Calculated properties

With MVS, we obtain for Ba4Ca3Mg (No. 123) a D(E) averaged from about 0.4 eV below to about 0.4 eV above E_F of 1.290 states/eV per atom.

With PBEsol+DMFT, we obtain for Sc2Ni3Cu3 (No. 155) a computed electronic band gap of 0.00 eV.

Calculations on a (110)-oriented EuCrO4 surface (No. 141) (7.7 Å thick film) with PBEsol yield a highest spin moment of any atom of 6.436 μB.

Calculations on FeTi2Si2 (No. 12) with PET-OMat-S (machine-learned potential) yield a volume per atom of 14.0 Å³ per atom.

With PBEsol+DMFT, we obtain for TiNi2Te3 (No. 11) a largest persistent d-electron local moment in the paramagnet of 0.194 μB and a maximum equal-time d-shell moment of 1.605 μB.

With MGGAC, we obtain for Ti2Mo3 (No. 166) a D(E) averaged from about 0.4 eV below to about 0.4 eV above E_F of 0.970 states/eV per atom.

With r2SCAN, we obtain for a neutral Co-on-Al antisite (next to 6 Al, 4 Ni and 4 Ru) in Ru3CoNi2Al6 (Amm2) (24-atom cell) a D(E) averaged from about 0.4 eV below to about 0.4 eV above E_F of 0.462 states/eV per atom, a spin polarisation in the vicinity of the Fermi level of -16.57 %, a total magnetization of the cell of 3.947 μB and a highest spin moment of any atom of 2.248 μB.

With r2SCAN, we obtain for a (10-10)-oriented Y3IrNi2Al3 surface (No. 189) (18.1 Å thick film) an average nearest-neighbour interatomic distance of 2.670 Å, a film thickness (nucleus to nucleus) of 16.98 Å and a shortest interatomic distance of 2.527 Å.

Calculations on a (010)-oriented YScMn2CSi2 surface (No. 8) (5.5 Å thick film) with PBEsol+DMFT yield a largest persistent d-electron local moment in the paramagnet of 2.596 μB and a maximum equal-time d-shell moment of 2.998 μB.

With AM05, we obtain for a gold-for-nickel substitution in RhNiP (No. 129) (on 1 of 8 sublattice sites) a D(E) averaged from about 0.4 eV below to about 0.4 eV above E_F of 0.257 states/eV per atom.

Calculations on a titanium-for-hafnium substitution in BaHfN2 (No. 129) (on 1 of 8 sublattice sites) with r2SCAN yield a cell parameter a of 4.115 Å, a c-axis length of 8.350 Å, an average bond length at the dopant site (5 nearest neighbors) of 2.064 Å and a relative change in volume per atom of -1.330 %.

Calculations on Co substituting for Ni in NbIrNiZn (I-4m2) (1 in 8) with MACE-MPA-0 (machine-learned potential) yield a ΔE_sub of 0.17 eV.

Calculations on K2NiF4-type dicalcium silicate with PBE0 yield a computed electronic band gap of 6.89 eV.

With r2SCAN, we obtain for a (100)-oriented ScAgTe2 surface (No. 113) (13.4 Å thick film) an ionization potential (IP) of 5.49 eV.

Calculations on Pt3Al (No. 140) with LAK yield a D(E) averaged from about 0.4 eV below to about 0.4 eV above E_F of 0.478 states/eV per atom.

With AM05, we obtain for a germanium-for-silicon substitution in wurtz-stannite Ag2CdSiS4 (on 1 of 4 sublattice sites) (remark: doubtful: it includes the strain energy of another functional's geometry) a ΔE_sub of 1.01 eV.